When ScGe₂ (010) on InPO₄ (011) is calculated with r2SCAN+rVV10, the shortest distance across is 2.11 Å and the interface dipole is -3.12 eV.

When BaAu₂P₄ (001) on Ca₃Ti₂O₇ (100), fit 2 is calculated with r2SCAN+rVV10, the shortest distance across is 1.60 Å.

We ran r2SCAN with HSE06 band edges on Ag on Si(001) and found that its electron barrier is 0.666 eV and its hole barrier is 0.453 eV. In experiments on Ag on Si, the Schottky barrier for electrons is 0.68 eV (single crystal, (111) face, clean cleaved surface, I-V) and the Schottky barrier for holes is 0.55 eV (p-type).

We ran r2SCAN+rVV10 with HSE06 band edges on YRh₂ (111) on top of hexagonal BN (0001) (remark: this method failed a lab check: a barrier's change between two metals on one substrate) and found that its electron barrier is 1.90 eV and its hole barrier is 3.61 eV.

When P-3m1 La2O3(0001) on Pbam Ca2SnO4(010) is calculated with r2SCAN+rVV10, the work of separation is 1.56 J/m², the shortest distance across is 2.05 Å and the interface dipole is -1.00 eV.

We ran r2SCAN+rVV10 with HSE06 band edges on R-3 Y6WO12(11-20) on Ibam Ba2ZnAs2(110) and found that its valence offset (film less substrate) is -3.17 eV and its conduction offset (film less substrate) is 0.131 eV.

We ran r2SCAN+rVV10 with HSE06 band edges on F-43m AlAs(110) on I23 Bi12GeO20(110) and found that its valence offset (film less substrate) is 1.54 eV and its conduction offset (film less substrate) is 0.146 eV.

We ran r²SCAN on ScTi₂Ga₄ (#139) and found that its energy of formation is -0.58 eV per atom.

We ran r2SCAN with HSE06 band edges on the Ga₂AsSb (001)–HfGe₂ interface (remark: this method failed a lab check: a barrier's change between two contacts on one III–V crystal; this method failed a lab check: a barrier's change between two nitrides or other such compounds on Si or Ge) and found that its electron barrier is 0.244 eV and its hole barrier is 0.168 eV.

When Fddd Ag2SeO4(011) on F-43m VFeSb(110) is calculated with r2SCAN+rVV10 with HSE06 band edges, the valence offset (film less substrate) is -0.208 eV and the conduction offset (film less substrate) is 0.381 eV.

When Nb₅Se₄ (110) on BaHCl (101) is calculated with r2SCAN+rVV10, the shortest distance across is 1.93 Å and the interface dipole is 0.0812 eV.

When the MgI₂ (0001)/KO (111) interface is calculated with r2SCAN+rVV10 with HSE06 band edges, the valence offset (film less substrate) is -2.99 eV and the conduction offset (film less substrate) is -3.08 eV.

When NiAl (110) on rhombohedral BaTiO₃ (112̄0) is calculated with r2SCAN+rVV10 (remark: this method failed a lab check: work of separation), the work of separation is 1.31 J/m².

We ran r2SCAN+rVV10 on I-42d CdSiAs2(101) on Pn-3m Cu2O(110) and found that its work of separation is 1.06 J/m², its shortest distance across is 2.20 Å and its interface dipole is 0.161 eV.

We ran r²SCAN on the (110) surface of Zn2SiO4 (I-42d) and found that its ionization potential is 7.92 eV.

When the (101) surface of Ti₃GeO₈ (#21) is calculated with r²SCAN, the ionization potential is 7.43 eV.